Computed values

2D heterostructure HfSSe/WSe₂ / r2SCAN+rVV10 / binding energy: 15.6 meV/Å² / spacing: 3.50 Å / interface dipole: 0.0693 eV
2D heterostructure HfSe₂/PtTe₂ / r2SCAN+rVV10 (remark: unreliable, as it has next to no gap) / binding energy: 14.5 meV/Å² / spacing: 3.58 Å / interface dipole: 0.148 eV
Bi2Te3 on GaS / r2SCAN+rVV10 / binding energy: 12.7 meV/Å² / spacing: 3.57 Å / interface dipole: 0.0477 eV
2D heterostructure GaS/HgI₂ / r2SCAN+rVV10 / binding energy: 9.39 meV/Å² / spacing: 3.59 Å / interface dipole: -0.0352 eV
2D heterostructure LaOI/WTeS / r2SCAN+rVV10 / binding energy: 13.1 meV/Å² / spacing: 3.60 Å / interface dipole: -0.100 eV
SnS2 on PtSe2 / r2SCAN+rVV10 / binding energy: 13.3 meV/Å² / spacing: 3.44 Å / interface dipole: -0.0365 eV
2D heterostructure HfSe₃/WSeTe / r2SCAN+rVV10 (remark: unreliable, as it has next to no gap) / binding energy: 17.3 meV/Å² / spacing: 3.74 Å / interface dipole: 0.0862 eV
PbI2 on HfSe3 / r2SCAN+rVV10 / binding energy: 11.6 meV/Å² / spacing: 3.66 Å / interface dipole: -0.0105 eV